Computed values

rev-vdW-DF2 gives the surface reaction PF3_ads → PF2_ads + F_ads on single-crystal Ru(0001) (remark: not checked against measurements) a reaction energy relative to isolated adsorbed species, without coadsorbate interactions of -0.05 eV. rev-vdW-DF2//r2SCAN+rVV10 gives the reaction Si(nPr)(OMe)3 → C6H15O3Si* + H* (by C-H scission; Si(nPr)(OMe)3 = trimethoxy(propyl)silane) on bare W(110) slab (A = 1.13 nm² per cell) (remark: not checked against measurements; other bonds change too) an energy of the adsorbed products relative to the separated reactants, with surface annealing of -2.91 eV.